Simulation summary

SevenNet-l3i5 (machine-learned potential) predicts that Mo substituting for Al (6-fold site) in delta-Al3Ni2 (P-3m1) (1 in 18) has an energy of substitution of 2.05 eV.
TM predicts that Sn substituting for Ge in Sr2GeO4 (P21/c) (1 in 4) (remark: doubtful: it includes the strain energy of another functional's geometry) has an energy of substitution of 1.73 eV.
WC gives S substituting for O (site 1 of 3) in CaV2O6 (C2/m) (1 in 36) (remark: doubtful: it includes the strain energy of another functional's geometry) an energy of substitution of 2.88 eV.
LDA predicts that I substituting for Se (3-fold site) in As2SSe2 (C2/m) (1 in 12) (remark: doubtful: it includes the strain energy of another functional's geometry) has an energy of substitution of 0.38 eV.